DFT results

With Stillinger-Weber (force field), we obtain for rhombohedral HgCd4S5 (space group R3m, #160) a Hill-averaged shear modulus GH of 37.62 GPa, a polycrystalline Young's modulus (Hill) of 93.99 GPa, a C11 of 115.0 GPa, a C12 of 38.00 GPa, a C13 of 34.14 GPa and a C33 of 120.0 GPa.